Calculated properties

Formula & Case & Method & Remark & Result \\
\hline
gadolinium-doped wurtzite Al₀.₆₇Sc₀.₃₃N (4.17% of cation sites) & stress-free, one quasi-random Al30Sc16Gd2N48 cell, uniform polarization reversal through the layered hexagonal structure & r2SCAN+rVV10 & - & spontaneous polarization (half the charge switched along c) 106.3 μC/cm²; mean travel of the anions relative to the cations 1.034 Å; effective charge of an anion over its travel -3.02 e \\
gallium-doped wurtzite Zn₀.₆₇Mg₀.₃₃O (12.5% of the cation sites) with 6.25% compensating cation vacancies & stress-free, one quasi-random Zn23Mg16Ga6O48 cell, uniform polarization reversal through the layered hexagonal structure & r2SCAN+rVV10 & - & spontaneous polarization (half the charge switched along c) 73.4 μC/cm²; mean travel of the anions relative to the cations 1.062 Å; effective charge of an anion over its travel -2.00 e \\
Pca2_1 ZrO₂ with 12.5 cat.% Y filling consecutive cation layers one by one along the a axis and compensating V_O on 3.12% of O sites & stress-free, Zr28Y4O62 cell, uniform polarization reversal through the tetragonal structure & r2SCAN+rVV10 & the polar phase is strongly distorted; includes an atom's hop to another site & spontaneous polarization (half the charge switched along c) 31.1 μC/cm²; mean travel of the anions relative to the cations 0.346 Å; effective charge of an anion over its travel -1.99 e \\
wurtzite GaN with Sc on 37.5% of the cation sites & stress-free, one quasi-random Ga30Sc18N48 cell, uniform polarization reversal through the layered hexagonal structure & PBEsol & - & spontaneous polarization (half the charge switched along c) 114.5 μC/cm² \\
wurtzite AlN with Sc on 16.7% of the cation sites & (0001) film at -1% biaxial strain, one quasi-random Al40Sc8N48 cell, uniform polarization reversal through the layered hexagonal structure & LDA & - & spontaneous polarization (half the charge switched along c) 129.8 μC/cm² \\
wz-GaN & (0001) film at -3% biaxial strain, uniform polarization reversal through the layered hexagonal structure & r2SCAN+rVV10 & - & spontaneous polarization (half the charge switched along c) 147.3 μC/cm²; mean travel of the anions relative to the cations 1.380 Å; effective charge of an anion over its travel -2.88 e \\
gadolinium-doped wurtzite AlN (8.33% of cation sites) & (0001) film at -1% biaxial strain, one quasi-random Al44Gd4N48 cell, uniform polarization reversal through the layered hexagonal structure & PBEsol & - & spontaneous polarization (half the charge switched along c) 131.3 μC/cm² \\
Sc-doped wurtzite AlN with Sc on 50% of cation sites, filling adjacent (0001) planes one after another & stress-free, Al24Sc24N48 cell, uniform polarization reversal through the layered hexagonal structure & PBEsol & - & spontaneous polarization (half the charge switched along c) 110.1 μC/cm² \\
scandium-doped wurtzite AlN (8.33% of cation sites) & stress-free, one quasi-random Al44Sc4N48 cell, uniform polarization reversal through the layered hexagonal structure & PBEsol & - & spontaneous polarization (half the charge switched along c) 128.2 μC/cm² \\
gallium-doped wurtzite Al₀.₆₇Sc₀.₃₃N (50% of cation sites) & stress-free, one quasi-random Ga24Sc16Al8N48 cell, uniform polarization reversal through the layered hexagonal structure & r2SCAN & - & spontaneous polarization (half the charge switched along c) 116.3 μC/cm² \\
boron-doped wurtzite Al₀.₆₇Sc₀.₃₃N (8.33% of cation sites) & (0001) film at -1% biaxial strain, one quasi-random Al28Sc16B4N48 cell, uniform polarization reversal through the layered hexagonal structure & r2SCAN & - & spontaneous polarization (half the charge switched along c) 105.9 μC/cm² \\
aluminum-doped wurtzite Ga₀.₇₅Sc₀.₂₅N (25% of cation sites) & stress-free, one quasi-random Ga24Sc12Al12N48 cell, uniform polarization reversal through the layered hexagonal structure & r2SCAN & - & spontaneous polarization (half the charge switched along c) 120.3 μC/cm² \\
boron-doped wurtzite GaN (16.7% of cation sites) & (0001) film at -2% biaxial strain, one quasi-random Ga40B8N48 cell, uniform polarization reversal through the layered hexagonal structure & r2SCAN & - & spontaneous polarization (half the charge switched along c) 148.3 μC/cm² \\
Sc-doped wurtzite AlN with Sc on 25% of cation sites, filling adjacent (0001) planes one after another & stress-free, Al36Sc12N48 cell, uniform polarization reversal through the layered hexagonal structure & r2SCAN & - & spontaneous polarization (half the charge switched along c) 123.9 μC/cm² \\
wurtzite Al0.67Sc0.33N with Ga on 16.7% of the cation sites & (0001) film at -2% biaxial strain, one quasi-random Al24Sc16Ga8N48 cell, uniform polarization reversal through the layered hexagonal structure & r2SCAN & - & spontaneous polarization (half the charge switched along c) 124.8 μC/cm² \\
scandium-doped wurtzite GaN (41.7% of cation sites) & (0001) film at -2% biaxial strain, one quasi-random Ga28Sc20N48 cell, uniform polarization reversal through the layered hexagonal structure & LDA & - & spontaneous polarization (half the charge switched along c) 124.6 μC/cm² \\